Simulation summary

At the r2SCAN+rVV10 level, a 5-atom Sb cluster on Ir(111) (lowest flat-lying form) (remark: the program warned about an electronic state) shows a shortest Sb-Sb distance within the cluster of 3.20 Å, a shortest distance to a surface Ir atom of 2.56 Å, a net Bader charge on the cluster of 2.50 e, a net Hirshfeld spin moment on the cluster of 0.0 μB and an adhesion energy against the free cluster frozen in this shape (positive if bound) of 18.73 eV.